Computed values

* AgAlGeSe₂S₂ (#5): HSE formation energy per atom -0.62 eV atom⁻¹
* AlPOTe₃ (#1): r²SCAN+D3(BJ) (remark: doubtful: it includes the strain energy of another functional's geometry) formation energy per atom -0.62 eV atom⁻¹
* PbMg₃SeTe₃ (#25): SevenNet-l3i5 (machine-learned potential) formation energy per atom -0.77 eV atom⁻¹
* Ta3As (Pm-3n): revTPSS formation energy per atom -0.23 eV atom⁻¹
* CsMg2Cd2As3 (P4mm): PET-OMat-S (machine-learned potential) formation energy per atom -0.46 eV atom⁻¹
* CdIn2SiO6 (R-3): SevenNet-l3i5 (machine-learned potential) formation energy per atom -1.68 eV atom⁻¹
* BaZrP₂O₈ (#164): DFT-LDA formation energy per atom -3.21 eV atom⁻¹
* Ag₂AsOF₅ (#44): AM05 formation energy per atom -1.34 eV atom⁻¹
* ordered Ga₀.₅Al₀.₅P₀.₇₅As₀.₂₅ (#156): DFT-LDA formation energy per atom -0.49 eV atom⁻¹
* Cs₂BaMnBr₆ (#164): PET-OMat-S (machine-learned potential) formation energy per atom -1.75 eV atom⁻¹
* ordered Mg₀.₂₅Hg₀.₇₅Se (#215): PET-OMAD-S (machine-learned potential) formation energy per atom -0.44 eV atom⁻¹
* CsSrInI₆ (#149): DFT-LDA (remark: doubtful: it includes the strain energy of another functional's geometry) formation energy per atom -1.41 eV atom⁻¹
* PbHg2ZnSe4 (Pm): PBEsol+D3(BJ) (remark: doubtful: it includes the strain energy of another functional's geometry) formation energy per atom -0.21 eV atom⁻¹
* HfAuAl (#187): PET-MAD-S 1.6 (machine-learned potential) formation energy per atom -0.58 eV atom⁻¹
* ZnIn₂S₂Te₂ (#1): r²SCAN formation energy per atom -0.65 eV atom⁻¹
* Pb2Cd2SeSTe2 (Pm): GGA-PBEsol formation energy per atom -0.40 eV atom⁻¹
* TiTa₄NbC₆ (#156): HSE (remark: doubtful: it includes the strain energy of another functional's geometry) formation energy per atom -0.80 eV atom⁻¹
* AsVO4 (I41/amd): GGA-PBEsol formation energy per atom -1.69 eV atom⁻¹
* titanium orthosilicate (TiSiO₄) (#216): r²SCAN formation energy per atom -3.13 eV atom⁻¹
* AgCuHgPbTe₄ (#82): PET-OMat-S (machine-learned potential) formation energy per atom -0.12 eV atom⁻¹
* ordered Sc₀.₈Ga₀.₂N (#71): GGA-PBEsol formation energy per atom -1.65 eV atom⁻¹
* RbK₂H₃ (#71): DFT-LDA (remark: doubtful: it includes the strain energy of another functional's geometry) formation energy per atom -0.23 eV atom⁻¹
* Ca₃VO₄ (#65): GGA-PBEsol (remark: not the ground state) formation energy per atom -2.64 eV atom⁻¹
* SrThI₆ (#148): PET-MAD-S 1.6 (machine-learned potential) formation energy per atom -1.81 eV atom⁻¹